DFT results

BeZn8Te9 (space group Cm), middle pair | HSE | shortest Be–Be distance: 6.095 angstrom
triclinic As₁₄Be₂Te₁₉ (space group P1), far configuration | r2SCAN+D3(BJ) | shortest Be–Be distance: 6.389 angstrom
Ru4BeSn7 (space group Imma), far pair | r²SCAN | shortest Be–Be distance: 4.419 angstrom